Computed values

crystal	system	theory	remark	closest Cl-Mo separation at the solute atom [Å]	closest Cl-Si separation at the solute atom [Å]	closest Cl-N separation at the solute atom [Å]	net atomic charge of the Cl solute (Bader) [e]	Voronoi volume of the Cl solute [Å3]
Cl substituting for Si at the coincidence interface of tetragonal MoSi2(110) with N-terminated WC-type TaN(0001)	most stable site, one solute atom per 0.71 nm², matched at 4:9 surface cells, rotated by 0.1°, TaN strained by 2.8% and 2.5%	r2SCAN meta-GGA	an idealized interface, with no sites tried inside the TaN	2.69	2.72	2.96	-0.58	19.0